Computed values

Task: estimate the transition-state theory on optB88-vdW//r²SCAN+rVV10 (no better than guessing on published processes) result for the initial uptake of methoxo(methyl)bis(methylcyclopentadienyl)hafnium after the inhibitor acetic acid (100 Pa; a full layer wherever it stays) on clean W(110) vs. a-Si3N4, σ(NH2) = 4.3 nm⁻², σ(NH) = 4.3 nm⁻² (precursor at 10 Pa) (remark: r2SCAN+rVV10 missed its lab check on sticking probabilities; first steps on ideal surfaces, not a film's selectivity; one patch of a glass that a learned potential made; the slab has a lower form; this approach missed its lab check on selectivity; uptake on Si3N4 may be too low; uptake on W(110) is rough).
Answer: log10 of the uptake rate on W(110) over that on Si3N4 (150 °C) -31.3, log10 of the uptake rate on W(110) over that on Si3N4 (250 °C) -25.2 and log10 of the uptake rate on W(110) over that on Si3N4 (350 °C) -21.0

Q: What does DFT (r2SCAN) give for the recoil ejection of H from the surface of Si(111), with one H on each top Si atom, then modified (added HF: 2.6 per nm²) (kick along the outward normal to the H atom, which has 1 H-Si bond to the surface and lies 1.44 Å below the highest atom, 1.15 nm² cell at 0 K) (remark: Bader's method divides the host's own bonds unreliably)?
A: The mean Bader charge of the Si bonded to it (before the kick) is 1.31 e.

Q: What does r²SCAN + Landauer transport give for Mn-decorated Σ5 (210)[001] symmetric tilt GB in face-centred cubic Ir (substituting for Ir, 1.21 solute atoms per nm²) (remark: this method missed its lab check on pure metals' clean boundaries; what a magnetic solute adds depends strongly on the functional; may not be converged)?
A: The specific resistance added to the clean boundary's is 0.058 fΩ m², the specific resistance is 0.514 fΩ m², the mean electron reflection probability is 51.3 % and the Landauer conductance per area is 0.9991 ×10¹⁵ S/m².

Task: estimate the rev-vdW-DF2 result for an adlayer of atomic C on Al-terminated NiAl(100) (1.0 nm² cell).
Answer: work function (1.0 per nm²) 4.24 eV, mean Bader charge per adsorbate (1.0 per nm²) -2.65 e, work function (4.0 per nm²) 4.18 eV, mean Bader charge per adsorbate (4.0 per nm²) -2.60 e, work function (6.0 per nm²) 4.25 eV and mean Bader charge per adsorbate (6.0 per nm²) -2.61 e

Q: What does transition-state theory on HSE06-D3(BJ)//r²SCAN+rVV10 give for the reaction O-H* + HfCp2Cl2 → O-Hf(C5H5)2Cl* + HCl (HfCp2Cl2 = dichlorobis(cyclopentadienyl)hafnium) at a full inhibitor layer of acetic acid (bound by AcOH + OH* → C2H3O2* + H2O; 3.4 per nm²) on a-SiO2 with a surface OH coverage of 4.1 per nm² (1.45 nm² cell, gas at 10 Pa) (remark: not checked against measurements; a spectator ligand has slipped on or left its metal; an unconfirmed saddle; one patch of a glass that a learned potential made; the slab has a lower form; with estimated vibrations)?
A: The log10 of the net rate per site in s⁻¹, ignoring competing reactions (150 °C) is -26.1, the log10 of the net rate per site in s⁻¹, ignoring competing reactions (250 °C) is -21.8 and the log10 of the net rate per site in s⁻¹, ignoring competing reactions (350 °C) is -18.8.

Task: estimate the r²SCAN + SOC result for cubic IrSn2 [Fm-3m] (r2SCAN structure).
Answer: mean Fermi velocity 7.88 ×10⁵ m/s

Q: What does r²SCAN+rVV10 give for one CO2 molecule in amorphous carbon-doped silicon oxide (SiCOH) with a methyl/Si molar ratio of two thirds (represented by Si27C18O45H54) (at one cell's bottleneck, centred 2.02 Å from the nearest atom of the undisturbed glass, closest contact O to H 2.14 Å) (remark: not checked against measurements; the glass is a bond-switching model)?
A: The barrier to permeation (highest point of the easiest path through the glass, relative to the free gas) is 0.28 eV, the barrier to diffusion (highest point of the easiest path through the glass, relative to the lowest site) is 0.61 eV and the zero-point correction to the barrier to permeation is 0.03 eV.

Q: What does RPBE//rev-vdW-DF2 give for RuCl4* + H* -> RuCl3* + HCl* on Ru (0001) (remark: probably too high; only an estimate, as no saddle converged; the top lies below the separated reactants or products)?
A: The activation barrier from the separately adsorbed reactants is 1.60 eV.